Calculated properties

Formula	Space group	Theory	Superconducting temperature by anisotropic Eliashberg theory [K]	experiment
AcPbBi2	P4/mmm	anisotropic Eliashberg theory in PBEsol	3.1	-
TiCu4Ag	F-43m	anisotropic Eliashberg theory in PBEsol	4.3	-
Be4Al3B4	I4/mmm	anisotropic Eliashberg theory in PBEsol	1.2	-
LiCoNbSe4	R3m	anisotropic Eliashberg theory in PBEsol	8.4	-
YRhSn	P-62m	anisotropic Eliashberg theory in PBEsol	2.7	-
Th2Ge	I4/mcm	anisotropic Eliashberg theory in PBEsol	0.0	-
PdTl2	I4/mcm	anisotropic Eliashberg theory in PBEsol	0.9	superconducting temperature = 1.32 K (C16)
BaPdIn	P213	anisotropic Eliashberg theory in PBEsol	0.4	-
AcTh2	I4/mmm	anisotropic Eliashberg theory in PBEsol	6.0	-
NiHg	Pm-3m	anisotropic Eliashberg theory in PBEsol	0.0	-
Th2Re3Tc	P63/mmc	anisotropic Eliashberg theory in PBEsol	2.1	-
LuCoGa5	P4/mmm	anisotropic Eliashberg theory in PBEsol	0.0	-
Li5Sr	P6/mmm	anisotropic Eliashberg theory in PBEsol	0.0	-
KGa2Ge2	I4/mmm	anisotropic Eliashberg theory in PBEsol	0.5	-
LiSn	P2/m	anisotropic Eliashberg theory in PBEsol	0.9	-
Hf2NH	P3m1	anisotropic Eliashberg theory in PBEsol	0.0	-
TiTc3	P4/mmm	anisotropic Eliashberg theory in PBEsol	9.6	Ti0.25Tc0.75 (alloy, bcc, Im-3m): superconducting temperature = 5.1 K (polycrystal, as-cast, inductive)
Ti2CH	P3m1	anisotropic Eliashberg theory in PBEsol	0.3	-
LiPtH2	P4/mmm	anisotropic Eliashberg theory in PBEsol	7.1	-
CrB-type HfAl	-	anisotropic Eliashberg theory in PBEsol	0.6	-
ZrAl3-type Pd3In	I4/mmm	anisotropic Eliashberg theory in PBEsol	0.0	-
Ac4Bi3Po	I4/mmm	anisotropic Eliashberg theory in PBEsol	0.0	-
Heusler Rh2CuSn	Fm-3m	anisotropic Eliashberg theory in PBEsol	0.0	-
Pt7Al	Fm-3m	anisotropic Eliashberg theory in PBEsol	0.7	-
Ba2PtGa	Amm2	anisotropic Eliashberg theory in PBEsol	3.1	-
LaY	Fd-3m	anisotropic Eliashberg theory in PBEsol	6.4	LaY (phase not stated): superconducting temperature = 1.7 K
LiTi2S4	C2/m	anisotropic Eliashberg theory in PBEsol	0.4	-
Pd2SbI2	R3m	anisotropic Eliashberg theory in PBEsol	0.2	-
CrB-type YSi	-	anisotropic Eliashberg theory in PBEsol	0.0	-
Li2CdTl	Fm-3m	anisotropic Eliashberg theory in PBEsol	1.1	-
LiRh2Sn	Fm-3m	anisotropic Eliashberg theory in PBEsol	0.0	-
BaAl5	P6/mmm	anisotropic Eliashberg theory in PBEsol	0.9	-